First-principles data

monolayer MoSi2N4 on graphite was studied in r²SCAN+rVV10, where its W_ad (unrelaxed) equals 0.364 J m⁻², its vertical distance between the monolayer and the surface equals 3.291 angstrom, its WF of the contact equals 4.311 eV and its vacuum level shift on adding the 2D layer equals 0.145 eV.
monolayer GaSe on TiSe2 was studied in r²SCAN+rVV10, where its W_ad (unrelaxed) equals 0.236 J m⁻², its vertical distance between the monolayer and the surface equals 3.468 angstrom, its WF of the contact equals 5.514 eV and its vacuum level shift on adding the 2D layer equals -0.181 eV.
a RhTe₂ contact to 1L-MoSSe (S side down) was studied in r²SCAN+rVV10, where its W_ad (unrelaxed) equals 0.322 J m⁻², its vertical distance between the monolayer and the surface equals 3.294 angstrom, its WF of the contact equals 5.198 eV and its vacuum level shift on adding the 2D layer equals -0.913 eV.
monolayer GaSe on Pd(111) was studied in r²SCAN+rVV10, where its W_ad (unrelaxed) equals 1.118 J m⁻², its vertical distance between the monolayer and the surface equals 2.319 angstrom, its WF of the contact equals 5.333 eV and its vacuum level shift on adding the 2D layer equals -0.791 eV.